crystal	space group	functional	net magnetization [Bohr magnetons per atom]
V2SnPtS8	P3m1	r2SCAN0	0.17